Computed values

According to HSE06 on r2SCAN geometries, an H atom (neighbours Ga at 1.62 Å (which has 4 O); nearest O at 2.45 and 2.46 Å) at an O vacancy holding one H (charge +1; as H on metal; the missing O was bonded to 3 Ga and 1 Zn; nearest metals Ga at 1.8 Å, Ga at 2.2 Å, Ga at 2.3 Å, Zn at 2.3 Å and Ga at 2.9 Å) in non-crystalline In–Ga–Zn oxide with [In]:[Ga]:[Zn] = 1:3:2 (remark: such values missed their lab check, which had only other elements; a learned potential made the glass) has a ²H quadrupole coupling C_Q (eQV_zz/h) of 0.062 MHz and an EFG tensor asymmetry of 0.10.
At the r2SCAN+rVV10 + SOC level, O on S's site beside a vacancy of S across the layer in free-standing monolayer 2H-MoS2 (remark: such values missed their lab check) shows a (+1/0) thermodynamic transition level above the valence band edge of -0.17 eV, a donor ionization energy (+1/0) of 1.90 eV, a charge-state transition energy E(+1/0) on the absolute vacuum scale of -6.29 eV, an acceptor ionization energy (0/-1) of 1.54 eV, a (0/-1) thermodynamic transition level below the conduction band edge of 0.19 eV and a charge-state transition energy E(0/-1) on the absolute vacuum scale of -4.58 eV.
At the CCSD(T)//ωB97X-D3(BJ) level, the gas-phase dissociative ionization e⁻ + WH2F → WH2 + F⁺ + 2 e⁻ (remark: not checked against measurements) shows a thermochemical threshold Eth(0 K) of 23.11 eV.
According to ωB97M-V//ωB97X-D3(BJ), the dissociation of rearranged TiHCl3⁺ into TiCl3⁺ and H in the gas phase (remark: not checked against measurements) has a reaction energy for dissociation at 0 K of 2.25 eV.
At the B3LYP-D4/C-PCM level, the first transition state of the Si-N bond-breaking wet-etch reaction of Si(NH2)3-NHSiF3 (SiN_x cluster model) with aqueous OH⁻ (3 further explicit waters, etchant at 1 mol/L, associative path; at this point: Si-O forms and H transfer) shows an internuclear distance of the scissile Si–N bond to the leaving group of 1.802 Å, an abs(ν_imag) of 168 cm⁻¹, an internuclear distance of the nascent Si–O bond of 2.287 Å and an entering group–reaction centre–leaving group angle of 179 °.
At the DD-r2SCAN level, interstitial F next to interstitial H in monoclinic HfO2 in P21/c (in its lowest form at each charge) (remark: not checked against measurements) shows a (+1/0) thermodynamic transition level above the valence band edge of 1.45 eV, a pressure coefficient of the (+1/0) transition level relative to the valence band maximum of 23 meV/GPa and a pressure coefficient of the (+1/0) transition level relative to the conduction band, as depth below the CBM of -15 meV/GPa.
According to CCSD(T)//ωB97X-D3(BJ), the gas-phase ion-pair formation e⁻ + PH(NMe2) → P(NMe2)⁺ + H⁻ + e⁻ (remark: not checked against measurements) has a thermochemical threshold Eth(0 K) of 9.23 eV.
According to r2SCAN+rVV10, an unsupported ultrathin film of alpha-phase Al2O3 (corundum, R-3c) consisting of 5 cation layers parallel to (0001) (indexed on a 4.8 × 4.8 × 13.0 Å cell, bare) (remark: not checked against measurements) has a mean interplanar spacing of cation planes 1 and 2 over both film surfaces, indexed from each surface inwards of 1.714 Å and a mean interplanar spacing of cation planes 2 and 3 over both film surfaces, indexed from each surface inwards of 2.243 Å.
According to RPBE//rev-vdW-DF2, cyclo[C(CC)CHCH(O)CHCHCH]* + O* → cyclo[C(CC)CCH(O)CHCHCH]* + OH* on Mo(111) (remark: not checked against measurements) has a reaction energy with each species adsorbed separately of 0.03 eV.
At the transition-state theory on HSE06-D3(BJ)//r2SCAN+rVV10 level, the reaction Mo(CO)6 → MoC6O6(NH2)* (in which the surface's Si-N bond parts, with what it took from the surface in brackets) at a full inhibitor layer of butyltrihydroxysilane (bound by Si(nBu)(OH)3 + NH2* → SiC4H11O3* + NH3; 3.4 per nm²) on amorphous Si3N4 surface with 4.3 NH2 nm⁻² and 4.3 NH nm⁻² (1.16 nm² cell, gas at 10 Pa) (remark: not checked against measurements; from a constrained structure, not a true saddle; its edge-sharing tetrahedra may be unusually reactive; one patch of a glass that a learned potential made; the final products' energy is unknown; the slab has a lower form; with estimated vibrations) shows a lg(r_net / s⁻¹) per site, competing pathways excluded, T = 150 °C of -48.2, a lg(r_net / s⁻¹) per site, competing pathways excluded, T = 250 °C of -39.1 and a lg(r_net / s⁻¹) per site, competing pathways excluded, T = 350 °C of -32.8.
According to PBEsol, the band of the bend of OH bonded to two Ga (the 2nd highest in wavenumber of 6 such; 4 modes per cell) on hydroxylated (010) surface of β-Ga2O3 with terminal and bridging OH densities of 5.8 and 5.8 nm⁻² respectively (1.4 nm² cell) (remark: not checked against measurements) has an IR intensity per cell with the field normal to the surface of 11 km/mol.
According to r2SCAN+rVV10, B-substituted wurtzite Al0.75Sc0.25N (8.33% cation-site substitution) (stress-free, one quasi-random Al32Sc12B4N48 cell, lowest unconstrained path found for polarization reversal in 48 formula units) (remark: not checked against measurements) has a barrier height for polarization switching of 48.8 meV per formula unit.
According to r2SCAN+rVV10//rev-vdW-DF2, *CH3CH(CH3)CH3 → *CH3C(CH3)CH3 + *H on RuAl(100) (Al-terminated) (remark: the same calculation in rev-vdW-DF2 missed its lab check) has an activation energy from the adsorbed reactant of 1.61 eV and a TS energy vs. gas-phase reactant of 1.23 eV.
According to ωB97M-V//ωB97X-D3(BJ), gaseous NbOF (name: fluorooxoniobium) (remark: the singlet is spin-contaminated, so the true gap is probably about twice this) has a S–T gap E_singlet − E_triplet (without ZPVE) of 0.26 eV.
According to ωB97M-V//r2SCAN+rVV10, CF2 adsorbed on bare amorphous InGaZnO4 (coverage 0.86 per nm², intact) (remark: not checked against measurements; one small patch, and a learned potential made the glass; at best metastable, as a reacted form is lower in r2SCAN+rVV10; a bond of the surface opens) has an adsorption energy, negative when adsorption is favourable of -2.77 eV.
At the harmonic transition-state theory on rev-vdW-DF2 level, *AlH(CH3)2I → *AlH(CH3)2 + *I on Al3Ta(110) (Al-terminated) (remark: this method missed its lab check on barriers; the barrier may be too low, as DFT didn't follow the whole path) shows a log10 of the rate constant of the forward reaction in s⁻¹ at 200 °C of 7.8, a log10 of the rate constant of the forward reaction in s⁻¹ at 300 °C of 8.5, a log10 of the rate constant of the forward reaction in s⁻¹ at 400 °C of 9.0 and a log10(k_rev/s⁻¹) at 300 °C, per site at unit coverages of 6.1.
According to ωB97M-V//r2SCAN+rVV10, ClF3 on the hydroxylated (001) facet of anatase-phase TiO2 carrying 4.7 terminal OH groups per nm² (coverage 0.78 per nm², intact) (remark: not checked against measurements; partly dissociated, with a bond stretched by over 18%; the real surface's reconstruction is left out) has an adsorption energy, negative when adsorption is favourable of -0.81 eV.
According to HISS, an O vacancy near the interface of HfO2/SiO2 on Si(001) (4.5 Å into the amorphous HfO2 from interface 2, the first interface of SiO2 with HfO2, at a site bonded to 3 Hf, Fermi level at the VBM of Si, against O2 molecules) (remark: one site in one model; not converged with the cell's size; a lower structure may be missing; not checked against measurements) has an E^f (q = +2) of 3.46 eV.
According to r2SCAN+rVV10, the reaction Ge2H6(g) → GeH3* + GeH3* (dissociative adsorption) at the two atoms of one dimer (bare Si and bare Si) on 2×1-reconstructed Si(001), otherwise Br-terminated (2.36 nm² cell) (remark: this method missed its lab check on barriers; a lower path may exist) has an activation energy with respect to the adsorbed reactant of 0.65 eV, a transition state energy with respect to the isolated reactants of -0.09 eV, a backward reaction barrier of 2.42 eV and an overall barrier height, largest energy difference between any state and a later, higher one of 0.65 eV.
According to r2SCAN+rVV10, polar orthorhombic ZrO2 whose cation sites are 6.25% La and 6.25% Ga, with 3.12% of the O sites vacant to compensate (stress-free, one quasi-random Zr28La2Ga2O62 cell, single domain, axis 1 the long one and 3 along the polarization as counted from fluorite) (remark: not checked against measurements; the polar phase is strongly distorted) has an elastic tensor component C11 of 280 GPa, an elastic tensor component C22 of 353 GPa, an elastic tensor component C33 of 362 GPa, an elastic tensor component C23 of 131 GPa, an elastic tensor component C13 of 97 GPa and an elastic tensor component C12 of 129 GPa.
At the r2SCAN level, an O atom (bonded to 3 In and 1 Zn; 3.59 Å from the defect) at interstitial H (charge -1; as H on metal; nearest metals Ga at 1.6 Å, Ga at 2.0 Å, Zn at 2.6 Å, Zn at 3.1 Å and In at 3.3 Å) in non-crystalline In–Ga–Zn oxide with [In]:[Ga]:[Zn] = 2:1:3 (remark: such values missed their lab check; a learned potential made the glass; usually not the lowest form at this charge) shows a ¹⁷O quadrupolar coupling constant C_Q of 4.14 MHz and an EFG tensor asymmetry of 0.69.
At the harmonic transition-state theory on r2SCAN+rVV10//rev-vdW-DF2 level, the elementary step SiI2CH3(ad) → CH3(ad) + SiI2(ad) on TiSi(210) terminated by Si atoms (axis order b < c < a) (remark: the same calculation in rev-vdW-DF2 missed its lab check on barriers; a bond is so stretched that an adsorbate may be little more than its pieces; further bonds break past the saddle) shows a log10(k_rev/s⁻¹) at 300 °C, per site at unit coverages of 1.2.
According to r2SCAN, an O vacancy with added 2 F near the interface of amorphous HfO2 on amorphous InGaZn4O7 (1.8 Å into the amorphous HfO2 from interface 1) (remark: one site in one model; the defect moves or rebonds away from this site; a lower structure may be missing; not checked against measurements) has an E_bind (>0 if bound) with respect to 2 separate F_i at 4.1 Å inside a-HfO2, EF at the a-InGaZn4O7 valence-band maximum of -2.17 eV, an EB (bound if positive) relative to 2 separate interstitial F atoms at 4.1 Å in a-HfO2, for EF = E_midgap(a-InGaZn4O7) of 0.10 eV and an E_bind (>0 if bound) with respect to 2 separate F_i at 4.1 Å inside a-HfO2, EF at the a-InGaZn4O7 conduction-band minimum of 0.10 eV.
According to PBEsol, C-site F (F_{C}) in 4H-SiC (4H polytype, hexagonal (h) C site, charge -1, F relaxed off the site) (remark: from a small supercell, whose images affect the defect strongly) has a 4th shortest F···Si contact distance among Si atoms adjacent to F or to its initial position of 2.52 Å and a k_stretch(F–Si) for the 4th closest Si to F among those adjacent to it or to its initial site of 1.6 eV/Å².
According to rev-vdW-DF2, CHC/Ru(0001) (1.02 nm² cell) (remark: lies above a mixture of thinner and denser layers in rev-vdW-DF2) has an adsorbate formation energy averaged over the layer, 8.8 nm⁻², with chemical potentials set by CH4(g) and H2(g) of 2.97 eV.
According to ωB97M-V/SMD//B3LYP-D4, the aqueous oxidation of the Si-Ge bond of SiF3-GeH3 (a cluster model of SiGe) by peracetic acid (3 further explicit waters, etchant at 1 mol/L, multistep oxidation) (remark: this method missed its lab check; ωB97M-V's barriers for Ge and SiGe are far above those from measured etch rates) has a maximum Gibbs energy rise from the reactants or any minimum to a later transition state at 25 °C of 49.5 kJ mol⁻¹, a log10 of the per-bond transition state theory rate in s⁻¹ at 25 °C in 1 M etchant of 4.1 and an Eyring log(k2/M⁻¹ s⁻¹) per bond at 25 °C and infinite dilution of 4.1.
At the PBE0-D3(BJ)//ωB97X-D3(BJ) level, the process OsI3(g) + e⁻ → OsI2(g) + I⁺(g) + 2e⁻ (remark: not checked against measurements; includes a large, rough spin-orbit shift) shows a thermochemical threshold Eth(0 K) of 12.63 eV.
At the r2SCAN level, PtAl2 in Fm-3m, no. 225 (fluorite-type structure, in tension along [110], other stresses relaxed) (remark: past the peak, where the crystal may have given way; past the first instability in r2SCAN) shows a transverse strain perpendicular to the loading direction and to [001] at 22.5% tensile strain of -27.4 %.
At the PBEsol level, RP Sr4Ti3O10 ((001) film at +2% biaxial strain, space group Aea2, the ideal Ruddlesden-Popper cell's axes a ≤ b, single domain at 0 K and fixed strain) (remark: the same calculation in r2SCAN+rVV10 missed its lab check; the cell is polar, so this may be a frozen ferroelectric's response) shows a lowest principal static dielectric constant of 30.5, a second-largest principal static dielectric constant of 60.7 and a static relative permittivity εr (maximum principal value) of 97.7.
According to r2SCAN-D4//ωB97X-D3(BJ), the gas-phase reaction e + TaCl3(NH2) → NH2⁺ + TaCl3 + 2e (remark: not checked against measurements; a ground state's spin is unsure) has a thermochemical threshold Eth(0 K) of 15.06 eV.
According to RPBE on rescaled r2SCAN geometries, a pair of hydrogen and nitrogen interstitials in Al in Fm-3m, no. 225 (108-site supercell, 3.36 Å apart, sharing no host neighbours, H beside 4 Al, N beside 4 Al) (remark: not checked against measurements; takes r2SCAN's k-mesh correction, which is too large for this functional) has a binding energy Eb (positive values indicate an attractive interaction) of 0.023 eV.
According to HSE06, interstitial oxygen near the interface between amorphous SiO2 and the underlying amorphous InGaZnO4 (1.6 Å into the amorphous SiO2 from interface 2, bonded to 2 O at charge +2, bonded to 2 Si at charge -2) (remark: one site in one model; the defect moves or rebonds away from this site; not converged with the cell's size; its depth differs with its charge; this method missed its lab check) has an effective U for charge state 0 of 2.92 eV.